rock-salt TiN [Fm-3m] | revTPSS | N(E) within ~0.4 eV of EF: 0.403 states/eV per atom
Ge4SiC [P3m1], Al substituting for Ge (site 4 of 4), 1 in 16 | GFN1-xTB (tight binding) | N(E) within ~0.4 eV of EF: 0.195 states/eV per atom
rhombohedral ordered In0.5Ga0.5P0.5Sb0.5 [R3m, #160], P_{Sb}× defect, supercell size: 28 atoms | r²SCAN+SOC | N(E) within ~0.4 eV of EF: 0.099 states/eV per atom
monoclinic HfSnS4 (hafnium tin sulfide) [C2/m, #12] | LDA | N(E) within ~0.4 eV of EF: 0.131 states/eV per atom
tetragonal TaS4 (tantalum sulfide) [P4/mcc, #124] | r2SCAN | N(E) within ~0.4 eV of EF: 0.219 states/eV per atom
tetragonal ruthenium aluminide [P4/mmm, #123], Au_{Ru} defect, doped at 1 in 16, biaxially strained by +3% in the (001) plane | LDA | N(E) within ~0.4 eV of EF: 0.668 states/eV per atom
trigonal TaSiC2 [P3m1, #156], Sb_{Ta} defect (site 1 of 2), 1 out of 8 | vdW-DF-cx | N(E) within ~0.4 eV of EF: 0.306 states/eV per atom
dyscrasite (Ag3Sb) [Pmm2, #25], Zn_{Ag} defect (site 3 of 3), Zn doping level: 4.17% | PBE+D3(BJ) | N(E) within ~0.4 eV of EF: 0.294 states/eV per atom
eta2-AlCu [C2/m, #12], Au_{Cu} defect (site 3 of 3), 1 out of 15 | AM05 | N(E) within ~0.4 eV of EF: 0.184 states/eV per atom
TaSi2 [P3212], neutral N interstitial, 27-atom cell | PBE | N(E) within ~0.4 eV of EF: 0.278 states/eV per atom
orthorhombic Ti3MoAl8 intermetallic [Imm2, #44], C_{i}× defect, supercell size: 24 atoms | PBEsol | N(E) within ~0.4 eV of EF: 0.515 states/eV per atom
tetragonal CuTi2S4 (copper titanium sulfide) [I4_1/amd, #141] | PBE (remark: doubtful) | N(E) within ~0.4 eV of EF: 0.461 states/eV per atom